Computed values

Task: estimate the EAM (force field) result for CuNi3Pt2 (space group No. 10).
Answer: G_Hill 57.76 GPa and isotropic Young's modulus in the Voigt–Reuss–Hill (VRH) scheme 157.5 GPa

Task: estimate the PET-OMAD-S (machine-learned potential) result for Zr3CN2 (space group Immm).
Answer: G_Hill 144.9 GPa, isotropic Young's modulus in the Voigt–Reuss–Hill (VRH) scheme 359.8 GPa, maximum phonon frequency at Γ (simulation cell) 587.9 cm⁻¹, ZrN–ZrC mixing energy (Fm-3m endmembers as reference) -50.52 meV atom⁻¹, ν (Hill average) 0.241 and longitudinal sound velocity vl (polycrystalline) 7.697 km/s

Q: What does PET-OMat-S (machine-learned potential) give for CoGe2Ir (space group No. 4)?
A: The G_Hill is 36.74 GPa, the isotropic Young's modulus in the Voigt–Reuss–Hill (VRH) scheme is 99.56 GPa, the ν (Hill average) is 0.355, the longitudinal sound velocity vl (polycrystalline) is 3.748 km/s, the vt (polycrystal) is 1.778 km/s and the θD from the mean sound velocity is 246.2 K.

Q: What does PET-OMAD-S+D3(BJ) (machine-learned potential) give for Cd5SSe2Te2 (space group No. 160)?
A: The G_Hill is 13.33 GPa, the isotropic Young's modulus in the Voigt–Reuss–Hill (VRH) scheme is 36.83 GPa, the c11 is 75.01 GPa, the c12 is 42.10 GPa, the c13 is 37.66 GPa and the c33 is 82.07 GPa.